Computed values

At the GGA-PBEsol level, a (11-20)-oriented surface of Co-Pt-Cu compound CoPt2Cu in R-3m (d_slab = 13.4 Å) shows an E_vac − E_F of 4.9 eV.
According to PET-MAD-S 1.6 (machine-learned potential), Cd on the Ag site (site 1 of 2) in Ti-Ag-Zn compound TiAg3Zn12 in P4/mmm (1/6 substitution) has a substitution energy E_sub of 0.4 eV.
At the HISS level, a (0001)-oriented rhombohedral NdOF surface (d_slab = 6.5 Å) shows an electron affinity (EA) of 1.2 eV.
At the PET-MAD-S 1.6 (machine-learned potential) level, the Sr-Ca-Ir-Rh compound SrCaIr3Rh in R3m shows a formation energy per atom of -0.4 eV per atom.
According to r²SCAN, a (110)-oriented surface of Ir-Rh-Al compound Ir4RhAl5 in P4/mmm (d_slab = 4.2 Å) has an E_vac − E_F of 5.0 eV.
At the optB86b-vdW level, C on the Se site in α-GeSe in Pnma (1/16 substitution) (remark: doubtful: it includes the strain energy of another functional's geometry) shows a substitution energy E_sub of 3.9 eV.
According to r²SCAN, the Sc-Ir-Ni-Pt compound Sc2IrNi2Pt in C2/m has a V/N of 15 Å^3/atom.
According to GGA-PBEsol, a (10-10)-oriented surface of RbNiBr3 (rubidium nickel bromide) in P63/mmc (d_slab = 6.3 Å) (remark: not the ground state) has a valence band maximum below the vacuum level of 4.7 eV.
At the LDA level, a (11-20)-oriented surface of AuCuF6 (gold copper fluoride) in R-3 (d_slab = 10.6 Å) (remark: doubtful: it includes the strain energy of another functional's geometry) shows a surface formation energy of 0.9 J m⁻².
At the DD-RSH-CAM level, Ni on the Mn site in Rb2NaMnF6 (rubidium sodium manganese fluoride) in I4/mmm (1/4 substitution) (remark: doubtful) shows a calculated maximum gap around the Fermi energy of 4.724 eV.
At the r²SCAN level, a (110)-oriented Cs2Zn2STe2 surface in C2/m (d_slab = 12.4 Å) shows an electron affinity (EA) of 1.4 eV.
According to LDA, Li on the Ge site in rutile GeO2 in P42/mnm (1/8 substitution) (remark: doubtful: it includes the strain energy of another functional's geometry) has a substitution energy E_sub of 6.3 eV.
According to GGA-PBEsol, a neutral Sc vacancy defect in La-Sc-Ga compound LaSc2Ga2 in I4/mmm (25-atom supercell, elemental reference states) has a formation enthalpy of 1.9 eV.
At the LDA level, ScInGaAl2N5 in C2221 shows a calculated band gap of 2.3 eV.
At the v2-sregTM level, the neutral K self-interstitial in KInW2O8 (potassium indium tungsten oxide) in P-3m1 (36-atom supercell) (remark: doubtful: the moment doesn't fit the electron count, so bands are partly filled on this k-mesh) shows a M_tot per cell of 0.864 μ_B and a largest local spin magnetic moment μ_spin of 0.079 μ_B.
At the vdW-DF-cx level, a slab cut parallel to the (100) plane of BaFeSi3 (barium iron silicide) (thickness ≈ 8 Å, indices referred to the ordered cell, Co substituted for the outermost Fe) shows an E_vac − E_F of 3.0 eV.
At the HSE06 level, Bi on the Se site in Ag2HgGeS2Se2 in Fmm2 (1/8 substitution) (remark: doubtful: it includes the strain energy of another functional's geometry) shows a substitution energy E_sub of 1.8 eV.
According to RS-DDH, a neutral Mg vacancy defect (4-fold site) in Mg2PdO4 (magnesium palladium oxide) in Imma (56-atom supercell) (remark: doubtful) has a calculated maximum gap around the Fermi energy of 1.527 eV.
At the MACE-MPA-0 (machine-learned potential) level, HfZrCS in R3m shows an incompressibility of 174 GPa.
At the r²SCAN level, a (100)-oriented surface of AgCd2AlSe4 (silver cadmium aluminum selenide) in I-42m (d_slab = 9.0 Å) shows a surface formation energy of 0.6 J m⁻².
According to LDA, a neutral Te vacancy defect (next to 2 Sn, 1 Te and 1 Ti) in TiSn3S4Te4 in C2/m (36-atom supercell, elemental reference states) (remark: doubtful: it includes the strain energy of another functional's geometry) has a formation enthalpy of 0.6 eV.
According to AM05, the (10-10) surface of Ca2Pd4InSn in P-3m1 (3.9 Å film) has an E_vac − E_F of 2.9 eV.
At the PET-OMat-S (machine-learned potential) level, Ir2B3 (iridium boride) in P63/mmc shows a V/N of 10 Å^3/atom.
According to LDA, Tl on the Al site in SrInAlGe2 (strontium indium aluminum germanide) in P3m1 (1/9 substitution) has a near-Fermi-level density of states (DOS, window half-width ≈ 0.4 eV) of 0.167 states/eV per atom.
At the r²SCAN level, neutral antisite Y on the Ir sublattice (4-fold site) in Y4Ir7Ge6 (yttrium iridium germanide) in Im-3m (34-atom supercell) shows a near-Fermi-level density of states (DOS, window half-width ≈ 0.4 eV) of 0.334 states/eV per atom.
According to HISS, a (010)-oriented surface of Ca2SnTe3 (calcium tin telluride) in Immm (d_slab = 9.5 Å) has a calculated band gap of 1.8 eV.
At the r2SCAN+D3(BJ) level, neutral antisite S on the Te sublattice in Hf3S2Se2Te2 in C2 (27-atom supercell) shows a calculated maximum gap around the Fermi energy of 0.696 eV and a calculated ε(lowest unoccupied) − ε(highest occupied) of 0.696 eV.
According to r²SCAN, C substituting for B in W2NiB2 in Immm (1 in 14) has a cell parameter a of 3.184 Å, a b-axis length of 4.538 Å, a unit-cell edge length c of 7.061 Å, a mean distance between the dopant and the closest atom of 1.763 Å and a volume change per atom of -0.276 %.
According to r²SCAN, a neutral Ga vacancy in MnCoGa2 in P4/mmm (32-atom cell) (remark: doubtful) has a near-Fermi-level density of states (DOS, window half-width ≈ 0.4 eV) of 0.601 states/eV per atom, a spin polarisation near the Fermi level of -11.52 %, a M_tot per cell of 21.73 μ_B and a largest local spin magnetic moment μ_spin of 3.503 μ_B.
According to HSE12, a (11-20)-oriented Hf2AlC MAX phase surface (d_slab = 6.5 Å) has an E_vac − E_F of 3.2 eV.
At the r²SCAN level, SrLaAgSe3 in P21/m shows a formation energy per atom of -1.8 eV per atom.
At the LDA level, Pb on the In site in a sheet of InSbSe3 (14.3% Pb doping) (remark: doubtful) shows an E_vac − E_F of 5.4 eV.